First-principles data

Hf3SnO8 in P2 by MACE-MPA-0 (machine-learned potential) => enthalpy of mixing ΔH_mix from the Pbcn end members SnO₂ and HfO₂ 20.30 meV atom⁻¹
HfSnO4 in Pnc2 by PBEsol => enthalpy of mixing ΔH_mix from the Pbcn end members SnO₂ and HfO₂ 14.47 meV atom⁻¹